Computed values

pentalithium gallate (P2/m)
functional: SevenNet-l3i5 (machine-learned potential)
remark: without LO-TO splitting
ω_max(Γ): 633 cm-1

Sc2PdCu (P4/mmm)
functional: r²SCAN
lattice constant a: 3.264 Å
lattice constant c: 6.542 Å
ρ: 6.191 g cm⁻³
average nearest-neighbor distance: 2.823 Å

NaAuCdS2 (P3m1)
functional: AM05
formation enthalpy: -0.5 eV per atom

Sc2PbTiO6 (R3), +1.2% equibiaxial strain in (0001)
functional: PBEsol
remark: without LO-TO splitting
ω_max(Γ): 660 cm-1